DFT results

Formula & System & Method & Remark & min. N-Ti bond distance [Å] & N-Ti bond length (max) [Å] & N–Si bond length to the adsorbate [Å] \\
\hline
pristine TiN(100) & surface N atom (bonded to 5 Ti, and to Si of the adsorbate; 0.3 Å above the adsorbate-free surface's top heavy atom) beside intact adsorbed SiCl4, surface concentration Γ = 0.86 nm⁻² & r2SCAN+rVV10 & at best metastable, as a reacted form is lower & 2.27 & 2.43 & 1.71 \\